r2SCAN gives orthorhombic Ta3V [Cmcm] a free-carrier plasma frequency of 3.86 eV, a root-mean-square Fermi velocity of 3.09 ×10⁵ m/s, a λ × ρ0 of 11.4 ×10⁻¹⁶ Ω m², a smallest intraband plasma frequency of 3.73 eV, a ħω_p (max) of 4.07 eV and a resistivity scaling figure of merit ρλ for the best axis of 10.5 ×10⁻¹⁶ Ω m².

r2SCAN predicts that monoclinic ZrRhSi [P2_1/m] has a free-carrier plasma frequency of 2.74 eV, a root-mean-square Fermi velocity of 2.82 ×10⁵ m/s, a λ × ρ0 of 20.3 ×10⁻¹⁶ Ω m², a smallest intraband plasma frequency of 1.54 eV, a ħω_p (max) of 4.07 eV and a resistivity scaling figure of merit ρλ for the best axis of 10.1 ×10⁻¹⁶ Ω m².

r2SCAN predicts that orthorhombic Sc3PtSi3 [Pnma] has a free-carrier plasma frequency of 2.06 eV, a root-mean-square Fermi velocity of 2.25 ×10⁵ m/s, a λ × ρ0 of 27.8 ×10⁻¹⁶ Ω m², a smallest intraband plasma frequency of 1.78 eV, a ħω_p (max) of 2.34 eV and a resistivity scaling figure of merit ρλ for the best axis of 21.3 ×10⁻¹⁶ Ω m².

r2SCAN predicts that rhombohedral Zr3Pt4 [R-3] has a free-carrier plasma frequency of 2.67 eV, a root-mean-square Fermi velocity of 3.20 ×10⁵ m/s, a λ × ρ0 of 23.5 ×10⁻¹⁶ Ω m², a smallest intraband plasma frequency of 2.42 eV, a ħω_p (max) of 3.12 eV and a resistivity scaling figure of merit ρλ for the best axis of 17.9 ×10⁻¹⁶ Ω m².

r2SCAN predicts that KCu4As2 [R-3m] has a free-carrier plasma frequency of 4.00 eV, a root-mean-square Fermi velocity of 6.30 ×10⁵ m/s, a λ × ρ0 of 21.1 ×10⁻¹⁶ Ω m², a smallest intraband plasma frequency of 0.41 eV, a ħω_p (max) of 4.89 eV and a resistivity scaling figure of merit ρλ for the best axis of 14.1 ×10⁻¹⁶ Ω m².

r2SCAN+rVV10 gives monoclinic Y6Bi5Se [C2/m] a free-carrier plasma frequency of 2.90 eV, a root-mean-square Fermi velocity of 6.86 ×10⁵ m/s, a λ × ρ0 of 40.6 ×10⁻¹⁶ Ω m², a smallest intraband plasma frequency of 2.83 eV, a ħω_p (max) of 3.00 eV and a resistivity scaling figure of merit ρλ for the best axis of 38.0 ×10⁻¹⁶ Ω m².

r2SCAN predicts that rhombohedral Li6PaO6 [R-3m] has a free-carrier plasma frequency of 1.37 eV, a root-mean-square Fermi velocity of 2.14 ×10⁵ m/s, a λ × ρ0 of 58.7 ×10⁻¹⁶ Ω m², a smallest intraband plasma frequency of 1.26 eV, a ħω_p (max) of 1.56 eV and a resistivity scaling figure of merit ρλ for the best axis of 46.4 ×10⁻¹⁶ Ω m².

r2SCAN predicts that orthorhombic GdMnGe [Pnma] has a free-carrier plasma frequency of 0.98 eV, a root-mean-square Fermi velocity of 1.21 ×10⁵ m/s, a λ × ρ0 of 69.8 ×10⁻¹⁶ Ω m², a smallest intraband plasma frequency of 0.51 eV, a ħω_p (max) of 1.25 eV and a resistivity scaling figure of merit ρλ for the best axis of 48.0 ×10⁻¹⁶ Ω m².